decomposition of surface-bound N₂H₄ to surface-bound NH₂NH and H on Mo(321) with 6.3 coadsorbed I atoms per nm², A = 1.11 nm² | rev-vdW-DF2 (remark: not checked against measurements) | reaction energy relative to isolated adsorbed species, without coadsorbate interactions -0.79 eV
hydroxylated (0001) surface of wurtzite-type ZnO, bearing 5.6 bridging OH groups per square nanometre, reaction O-SnBr3* + H2O → O-SnBr2(OH)* + HBr (co-reactant's ligand exchange; following O-H* + SnBr4 → O-SnBr3* + HBr; the grafted Sn is bonded to one O and one OH of the surface), surface supercell of 1.08 nm² | rev-vdW-DF2//r2SCAN+rVV10 (remark: not checked against measurements; other bonds change too; the polar slab has an unscreened field; the reference surface relaxed to a lower form) | E_rxn (separated products vs. separated reactants) 0.62 eV
amorphous Si₃N₄ slab bearing 4.3 NH₂ and 4.3 NH per square nanometer of surface, etch step (*N)2(*NH)Si(NH2) + HF(g) + NH3(g) → (*N)2(*NH)SiF + NH3(g) + NH3(g) (HF replacing NH2, with NH3 as the proton's relay), initial coordination shell of the reacting Si: 4 N at 1.71, 1.71, 1.81 and 1.85 Å, scissile bond 1.71 Å, supercell area 1.16 nm² | HSE06-D3(BJ)//r2SCAN+rVV10 (remark: not checked against measurements; its edge-sharing tetrahedra may be unusually reactive; one patch of a glass that a learned potential made; one site of one small amorphous model; the surface is metastable, as it has a lower form) | energy of reaction for infinitely separated reactants and products -0.86 eV | ΔE_rxn from isolated reactants to adsorbed products (before desorption) -1.64 eV | combined desorption energy of the two volatile products 0.78 eV
a-GeSe, reaction Ge-Ge + H2 → Ge-H + H-Ge of one molecule with one Ge-Ge bond, at one representative 2.55 Å bond, attacked Ge coordinated to 2 Se and 2 Ge, leaving Ge coordinated to 3 Se and 1 Ge at 105°, 115° and 132° to that bond | rev-vdW-DF2 on r2SCAN+rVV10 geometries (remark: the same calculation in r2SCAN+rVV10 missed its lab check on reaction energies; a learned potential made the glass; includes a lasting rearrangement of the glass) | net reaction energy E_rxn (reference: molecule in vacuum and empty glass matrix, negative values favorable) 0.54 eV
unpassivated hexagonal La₂O₃(0001), etch step COF2(g) → COF (on 1 La and 1 O) + F (on 3 La), with the surface's La-O formed (COF2 breaking its C-F bond), in-plane cell area of 1.20 nm² | HSE06-D3(BJ)//r2SCAN+rVV10 (remark: not checked against measurements) | relative energy of the product (separated reactants = 0) -2.65 eV
Al(CH₃)₃* → Al(CH₃)₂* + CH₃* on Al-terminated RuAl(100) with 6.5 CH₃ nm⁻² preadsorbed, A = 1.07 nm² | optB88-vdW//rev-vdW-DF2 (remark: this method puts whole depositions too far uphill; the layer rearranges into a higher form than its reference, and a lower one may exist; an adsorbed state may be short-lived) | reaction energy relative to isolated adsorbed species, without coadsorbate interactions 0.65 eV
decomposition of chemisorbed or physisorbed Hf(NH)F₂ to surface-bound Hf(NH)F and F on Hf/N-terminated HfN(100) | RPBE//rev-vdW-DF2 (remark: this method puts whole depositions too far uphill) | reaction energy relative to isolated adsorbed species, without coadsorbate interactions 0.13 eV
a-Al₃O₃N, reaction Al-O + H2 → Al-H + H-O of one molecule with one Al-O bond, O bound to 3 Al is displaced from Al with 2 O and 2 N ligands, at a single representative 1.79 Å bond forming Al–O–Al angles of 119° and 139° | r2SCAN+rVV10 (remark: this method missed its lab check on reaction energies; a learned potential made the glass; other bonds change too; the search is unsure in glasses with a metal; the attacked bond doesn't fully break) | net reaction energy E_rxn (reference: molecule in vacuum and empty glass matrix, negative values favorable) 2.23 eV
Al(iPr-amd)(C₂H₅)* → Al(C₂H₅)* + iPr-amd* on the Al-terminated NiAl(100) surface, iPr-amd: N,N'-diisopropylacetamidinate | RPBE//rev-vdW-DF2 (remark: this method puts whole depositions too far uphill) | reaction energy relative to isolated adsorbed species, without coadsorbate interactions -1.24 eV
unpassivated GaN(101̄0) surface, etch step CF3I(g) → CF3 (on 1 Ga) + I (on 1 Ga), where the CF3 is held only through its F, with no bond from its C to the surface (CF3I breaking its C-I bond), in-plane cell area of 0.99 nm² | r2SCAN+rVV10 (remark: not checked against measurements; a far lower form of the product probably exists) | relative energy of the product (separated reactants = 0) 0.11 eV
LaF₃ (0001), ligand transfer F* + TiCl4 → Cl* + TiFCl3, which hands Cl to a top La atom (originally bonded to 9 F; already with 2 Cl in place of as many F), cell area 1.33 nm² | ωB97M-V//r2SCAN+rVV10 (remark: not checked against measurements; other bonds change too) | reaction energy at infinite separation of both reactants and products -0.35 eV | energy of reaction from the isolated reactants to the adsorbed products, without desorption -1.75 eV | energy of the desorbed gaseous product relative to its adsorbed state 1.40 eV
decomposition of chemisorbed or physisorbed SiH₂I to surface-bound SiHI and H on Si/Ti-terminated Ti₅Si₃(0001) | optB88-vdW//rev-vdW-DF2 (remark: not checked against measurements; the program warned about an electronic state) | reaction energy relative to isolated adsorbed species, without coadsorbate interactions -0.84 eV
the reaction CHC* → C2* + H* on Al-terminated D023-ZrAl3(110) | optB88-vdW//rev-vdW-DF2 (remark: not checked against measurements) | reaction energy relative to isolated adsorbed species, without coadsorbate interactions 0.32 eV
CuCl (110), ligand transfer Cl* + Al(CH3)3 → CH3* + AlCl(CH3)2, which hands CH3 to a top Cu atom (originally bonded to 3 Cl), cell area 1.60 nm² | RPBE//r2SCAN+rVV10 (remark: not checked against measurements; the product has a lower form; the whole slab distorted, so it may not be the real surface) | reaction energy at infinite separation of both reactants and products 0.15 eV
clean Ir(111), reaction Mo(CO)6 → Mo(CO)5* + CO* (dissociative adsorption), surface supercell of 1.02 nm² | r2SCAN+rVV10 (remark: not checked against measurements; other bonds change too) | product energy referenced to the separated reactants -4.42 eV
NiSi(010) surface step CH₃C(CH₃)NCH(ad) → CH₃C(CH₂)NCH(ad) + H(ad) (Ni/Si-terminated, cell edges b < a < c) | rev-vdW-DF2 (remark: not checked against measurements) | reaction energy relative to isolated adsorbed species, without coadsorbate interactions -0.24 eV
a-CaMgSi₂O₆, reaction Ca-O + NH3 → Ca-NH2 + H-O of one molecule with one Ca-O bond, one reaction site selected for a low transition state, bond length 2.38 Å, 5 O on the attacked Ca, 1 Si and 3 Ca on the leaving O, angles to that bond at O of 112°, 118° and 136° | PBE0-D3(BJ) on r2SCAN+rVV10 geometries (remark: the same calculation in r2SCAN+rVV10 missed its lab check on reaction energies; a learned potential made the glass; other bonds change too; the search is unsure in glasses with a metal) | net reaction energy E_rxn (reference: molecule in vacuum and empty glass matrix, negative values favorable) 0.62 eV
Si(001)-(2×1):Cl surface with SB steps of the rebonded type, bare only at the reaction site, reaction H* + H* → H2(g) (recombinative desorption) at two neighbouring rebonded atoms at a step's foot (Si-H and Ge-H), surface supercell of 4.73 nm² | HSE06-D3(BJ)//r2SCAN+rVV10 (remark: not checked against measurements) | energy change of reaction, final state = separated products 2.05 eV | ΔE_rxn (adsorbed products, before desorption) 1.97 eV | energy needed to release the adsorbed product into the gas phase 0.09 eV
the reaction Si3H8* → SiH3SiHSiH3* + H* on Si-terminated Mo3Si(110) precovered with 8.9 Si per nm², 1.35 nm² cell | rev-vdW-DF2 (remark: not checked against measurements) | reaction energy relative to isolated adsorbed species, without coadsorbate interactions -0.97 eV
*CHCHCCHCHCHCC → *CHCHCCCHCHCC + *H over Rh(100) | rev-vdW-DF2 (remark: not checked against measurements) | reaction energy relative to isolated adsorbed species, without coadsorbate interactions 0.24 eV
chlorine loss from adsorbed SiCl₂ (SiCl₂* → SiCl* + Cl*) on the Mo/Si-terminated (110) slab of tetragonal MoSi₂ | r2SCAN+rVV10//rev-vdW-DF2 (remark: not checked against measurements) | reaction energy relative to isolated adsorbed species, without coadsorbate interactions -0.27 eV
surface reaction AlH(CH₃)* → AlH* + CH₃* on θ-phase CuAl₂(101) (Al/Cu termination) | r2SCAN+rVV10//rev-vdW-DF2 (remark: this method puts whole depositions too far uphill) | reaction energy relative to isolated adsorbed species, without coadsorbate interactions 0.09 eV
the reaction SiH3CH3* → SiH2CH3* + H* on Si-terminated CoSi2(111) precovered with 1.8 PF3 per nm², 1.12 nm² cell | r2SCAN+rVV10//rev-vdW-DF2 (remark: not checked against measurements) | reaction energy relative to isolated adsorbed species, without coadsorbate interactions -1.24 eV
decomposition of Al(CH₃)F* to Al(CH₃)* + F* on Al/Rh-terminated RhAl(110) preloaded with 6.9 Al(CH₃)/nm², A = 1.01 nm² | r2SCAN+rVV10//rev-vdW-DF2 (remark: this method puts whole depositions too far uphill; the layer rearranges into a higher form than its reference, and a lower one may exist; an adsorbed state may be short-lived; the surface itself rearranges) | reaction energy relative to isolated adsorbed species, without coadsorbate interactions 0.50 eV
low-cristobalite SiO₂(101) carrying 4.9 single (Q³) SiOH groups per 100 Å², reaction Sn-O-H* + SiH(NMe2)3 → Sn-O-SiH(NMe2)2* + HNMe2 (next cycle's ligand exchange; following O-H* + SnCl4 → O-SnCl3* + HCl and then O-SnCl3* + H2O → O-SnCl2(OH)* + HCl and then O-SnCl2(OH)* + H2O → O-SnCl(OH)2* + HCl and then O-SnCl(OH)2* + H2O → O-Sn(OH)3* + HCl; the grafted Sn is bonded to one O and one OH of the surface), simulation cell of area 1.63 nm² | r2SCAN+rVV10 (remark: not checked against measurements; the starting surface has a lower form) | energy of reaction ΔE_r (reactants and products both separated) -1.37 eV | ΔE_rxn (separated reactants → separated products, best site found) -1.45 eV | E(adsorbed products before desorption) − E(separated reactants) -2.11 eV | energy change on desorption of the product molecule (adsorbed → gas) 0.74 eV
reaction Ni(tmeda)Cl* + Al(C2H5)3Cl* → Ni(tmeda)(C2H5)Cl* + Al(C2H5)2Cl* on Al-terminated Ni2Al3(10-11), tmeda: tetramethylethylenediamine | RPBE//rev-vdW-DF2 (remark: this method puts whole depositions too far uphill; a bond is so stretched that an adsorbate may be little more than its pieces; a pose with a barely broken bond is lower) | reaction energy relative to isolated adsorbed species, without coadsorbate interactions 0.71 eV
TiN(111) terminated by a full O layer occupying the next N lattice sites, with one O in three bearing H, reaction O-H* + TiCl4 → O-TiCl3* + HCl (first ligand exchange), surface supercell of 0.93 nm² | r2SCAN+rVV10 (remark: not checked against measurements; a structure isn't fully relaxed) | E_rxn (separated products vs. separated reactants) -0.28 eV | energy needed to release the adsorbed product into the gas phase 0.40 eV
Ge(111) surface with each topmost Ge atom bonded to one H atom, etch step (*Ge)GeBr3 + Br2(g) → *GeBr + GeBr4(g) (Br2 breaking the last Ge-Ge back bond), in-plane cell area of 1.25 nm² | rev-vdW-DF2//r2SCAN+rVV10 (remark: not checked against measurements) | energy of reaction for infinitely separated reactants and products -1.44 eV
5-coordinate surface site on α-AlF₃(011̄2), ligand transfer F* + SiCl4 → Cl* + SiFCl3, which hands Cl to a top Al atom (originally bonded to 5 F), cell area 1.92 nm² | ωB97M-V//r2SCAN+rVV10 (remark: not checked against measurements; the ligand ends on another atom) | ΔE (most strongly bound state found → separated products) 1.15 eV
Si₅₂N₅₆H₁₆ supercell representing Si-rich amorphous SiN:H with 13 at% H, reaction Si-Si + H2 → Si-H + H-Si of one molecule with one Si-Si bond, at one 2.37 Å bond picked as typical, with the attacked Si bonded to 2 N and 2 Si, and the leaving Si to 1 H, 2 N and 1 Si at angles of 100°, 114° and 119° to the bond | r2SCAN+rVV10 (remark: this method missed its lab check on reaction energies; the glass is a bond-switching model) | net reaction energy E_rxn (reference: molecule in vacuum and empty glass matrix, negative values favorable) 0.76 eV
Si(100)-(2×1), with one H on each dimer atom, etch step (*Si)2(*SiH)SiH + H2O2(g) → (*Si)(*SiH)SiH(OH) + *Si(OH) (H2O2 breaking the Si-Si back bond; doped with P; P in place of a subsurface Si, two bonds from the site), 1.18 nm² cell | RPBE//r2SCAN+rVV10 (remark: not checked against measurements; a state is metallic, and so sensitive to the k-mesh; for very heavy doping, and the dopant's effect is uncertain by about 0.1 eV) | relative energy of the product (separated reactants = 0) -3.07 eV
SiBrN(CH₃)₂* dissociation to N(CH₃)₂* and SiBr* on the Si termination of ZrSi₂(021) (c < a < b setting) | r2SCAN+rVV10//rev-vdW-DF2 (remark: not checked against measurements) | reaction energy relative to isolated adsorbed species, without coadsorbate interactions -0.78 eV